Simulation summary

Calculations on monoclinic Zr₂TiTe₆ (space group C2/m, no. 12) with DFT (LDA) (remark: doubtful: it includes the strain energy of another functional's geometry) yield a formation energy of -0.80 eV atom⁻¹.
With rSCAN, we obtain for tetragonal CsSrCl₃ (space group P4/mbm, no. 127) (remark: doubtful: it includes the strain energy of another functional's geometry) a formation energy of -2.61 eV atom⁻¹.
With DFT (PBEsol), we obtain for AgAuCu2Sn8 (space group I4/mmm) a formation energy of -0.04 eV atom⁻¹.
With r²SCAN+D3(BJ)-ATM, we obtain for tetragonal Ta₂SbAsO₁₀ (space group P4̄, no. 81) a formation energy of -2.17 eV atom⁻¹.